Task: estimate the transition-state theory on rev-vdW-DF2//r2SCAN+rVV10 result for RuO4 adsorbed on amorphous WO₃ with an OH density of 4.1 nm⁻², as a model of native W oxide (A = 1.46 nm², P = 10 Pa) (remark: not checked against measurements; one patch of a glass that a learned potential made).
Answer: log10(θ) at adsorption-desorption equilibrium for the intact molecule, 250 °C, reactions ignored -7.8

Task: estimate the rev-vdW-DF2 result for SiCl₄ on unpassivated TiC(100) (0.82 intact molecules per nm²) (remark: the same calculation in r2SCAN+rVV10 missed its lab check).
Answer: E_ads (negative for stable adsorption) -1.51 eV